La4AuAl3 (space group P4/mmm); r2SCAN; N_5d(E$_{F}$) of La in states/(eV·La atom) 0.87; N_4f(E$_{F}$) of La in states/(eV·La atom) 0.092; N_5d(E$_{F}$) of Au in states/(eV·Au atom) 0.18; N_3p(E$_{F}$) of Al in states/(eV·Al atom) 0.43
WCr5Ir6 (space group P2/m); r2SCAN; N_5d(E$_{F}$) of W in states/(eV·W atom) 0.47; N_3d(E$_{F}$) of Cr in states/(eV·Cr atom) 0.78; N_5d(E$_{F}$) of Ir in states/(eV·Ir atom) 0.53
Mg$_{2}$Ag$_{2}$Ga$_{3}$ (space group C2/m); r2SCAN; N_4d(E$_{F}$) of Ag in states/(eV·Ag atom) 0.047; N_4s(E$_{F}$) of Ga in states/(eV·Ga atom) 0.079; N_4p(E$_{F}$) of Ga in states/(eV·Ga atom) 0.34
Hf$_{2}$Zr$_{3}$P$_{2}$Te$_{4}$ (space group R$\bar{3}$m); r2SCAN+rVV10; N_5d(E$_{F}$) of Hf in states/(eV·Hf atom) 0.28; N_4d(E$_{F}$) of Zr in states/(eV·Zr atom) 0.53; N_3p(E$_{F}$) of P in states/(eV·P atom) 0.044; N_5s(E$_{F}$) of Te in states/(eV·Te atom) 0.006; N_5p(E$_{F}$) of Te in states/(eV·Te atom) 0.096
Nb$_{2}$BP (space group P6$_{3}$/mmc); r2SCAN; N_4d(E$_{F}$) of Nb in states/(eV·Nb atom) 0.42; N_2p(E$_{F}$) of B in states/(eV·B atom) 0.092; N_3p(E$_{F}$) of P in states/(eV·P atom) 0.11
Sc5Bi3S (space group P63/mcm); r2SCAN; N_3d(E$_{F}$) of Sc in states/(eV·Sc atom) 1.05; N_6s(E$_{F}$) of Bi in states/(eV·Bi atom) 0.008; N_6p(E$_{F}$) of Bi in states/(eV·Bi atom) 0.069; N_3p(E$_{F}$) of S in states/(eV·S atom) 0.042
La3CuGe3 (space group Imm2); r2SCAN; N_5d(E$_{F}$) of La in states/(eV·La atom) 0.72; N_4f(E$_{F}$) of La in states/(eV·La atom) 0.062; N_3d(E$_{F}$) of Cu in states/(eV·Cu atom) 0.081; N_4s(E$_{F}$) of Ge in states/(eV·Ge atom) 0.018; N_4p(E$_{F}$) of Ge in states/(eV·Ge atom) 0.17
Y$_{3}$SeS$_{2}$ (space group P$\bar{3}$m1); r2SCAN; N_4d(E$_{F}$) of Y in states/(eV·Y atom) 0.79; N_4p(E$_{F}$) of Se in states/(eV·Se atom) 0.077; N_3p(E$_{F}$) of S in states/(eV·S atom) 0.077
Y$_{4}$CuAg (space group P4/mmm); r2SCAN; N_4d(E$_{F}$) of Y in states/(eV·Y atom) 0.88; N_3d(E$_{F}$) of Cu in states/(eV·Cu atom) 0.15; N_4d(E$_{F}$) of Ag in states/(eV·Ag atom) 0.071
Y$_{3}$SiTe$_{2}$ (space group Immm); r2SCAN+rVV10; N_4d(E$_{F}$) of Y in states/(eV·Y atom) 0.55; N_3p(E$_{F}$) of Si in states/(eV·Si atom) 0.10; N_5s(E$_{F}$) of Te in states/(eV·Te atom) 0.003; N_5p(E$_{F}$) of Te in states/(eV·Te atom) 0.065
ScRuIrSi (space group F-43m); r2SCAN; N_3d(E$_{F}$) of Sc in states/(eV·Sc atom) 0.002; N_4d(E$_{F}$) of Ru in states/(eV·Ru atom) 0.039; N_5d(E$_{F}$) of Ir in states/(eV·Ir atom) 0.026; N_3p(E$_{F}$) of Si in states/(eV·Si atom) 0.003
AuZn$_{2}$ (space group Cmcm); r2SCAN; N_5d(E$_{F}$) of Au in states/(eV·Au atom) 0.049; N_3d(E$_{F}$) of Zn in states/(eV·Zn atom) 0.005